Computed values

DFT (r2SCAN) gives Mn<sub>2</sub>IrS<sub>4</sub> [P4<sub>1</sub>22, No. 91] a hole mass (in the ab plane) of 6.2 m_e and a hole mass (along c) of 4.0 m_e.
DFT (r2SCAN) gives ScTaCo<sub>2</sub>Bi<sub>2</sub> [Pmn2<sub>1</sub>, No. 31] a hole mass (along a) of 0.46 m_e, a hole mass (along c) of 0.95 m_e and a hole mass (along b) of 44 m_e.